Formula & Space group & Functional & Electron band mass [m₀] \\
\hline
Br2Cl4Rb2Sn & I4/mmm, tetragonal & DFT-r2SCAN & 0.44 \\